## cobalt disilicide [No. 225], free-standing (111) slab, 0.82 nm thick,, 8 atomic layers, both faces Si-terminated and cut 1.53 Å above the next Si layer, 300 K, current along [10-1], by projection on atomic spheres
r2SCAN meta-GGA results
fraction of the ballistic conductance carried by layer 1 from the top (Si): 7.1 %
fraction of the ballistic conductance carried by layer 2 from the top (Si): 5.5 %
fraction of the ballistic conductance carried by layer 3 from the top (Co): 34.7 %
fraction of the ballistic conductance carried by layer 4 from the top (Si): 2.7 %